NaSc2PS2 in P-3m1
functional: HSE06
calculated least direct gap: 2.30 eV

Ag2CdSiO4 in I-4
functional: HSE06
calculated least direct gap: 2.22 eV